DFT results

1. thallium tellurite [P2₁/c, monoclinic], Tl_{Te} center, in the growth regime where the defect forms most readily: r2SCAN+rVV10 with HSE06 band edges (remark: further charges may be stable) formation energy for EF in the middle of the band gap 2.31 eV